Calculated properties

single molybdenum adatom on W(110) whose surface layer is a quarter Pb by r²SCAN+rVV10 (remark: the adatom is metastable, as it's lower once it enters or rearranges the surface; the added element's arrangement is assumed) => nearest-neighbor W distance at the lowest-energy site 2.48 Å, height above the topmost atom of the clean surface at the most stable adsorption site 1.00 Å, Bader charge at the preferred adsorption site -0.10 e, adatom spin moment magnitude (Hirshfeld) at the preferred adsorption site 0.00 Bohr magnetons